Calculated properties

Compound  Case  Functional  Remark  ¹¹⁵In C_Q [MHz]  ηQ
a-InGaZnO (In:Ga:Zn = 3:2:1)  In atom (bonded to 5 O; 3.84 Å from the defect) at an O vacancy holding one H (charge +1; as H on metal; the missing O was bonded to 1 In, 2 Ga and 1 Zn; nearest metals Ga at 1.8 Å, In at 2.0 Å, Ga at 2.6 Å, Zn at 3.1 Å and Ga at 3.2 Å)  r²SCAN  such values missed their lab check, which had only other elements; a learned potential made the glass  -228  0.61
a-InGaZnO (In:Ga:Zn = 1:2:1)  In atom (with a share of the trapped electrons; neighbours O at 2.21, 2.25, 2.30, 2.31 and 2.32 Å; nearest metal Ga at 2.75 Å; 1.69 Å from the defect) at an O vacancy with one H 2.3 Å away (charge -1; as H on metal; the missing O was bonded to 1 In, 2 Ga and 1 Zn; the metals nearest to the vacant site are Ga at 1.6 Å, In at 1.7 Å, Ga at 2.5 Å, Zn at 2.6 Å and In at 3.7 Å)  HSE06 on r²SCAN geometries  such values missed their lab check, which had only other elements; a learned potential made the glass; metals trap two of the electrons, and in HSE06 such forms are almost never as stable as charge +1  -196  0.33